DFT results

Crystal	Space group	Functional	Static dielectric constant ε0
orthorhombic YTeBr	Pmmn	r2SCAN+D4	11.3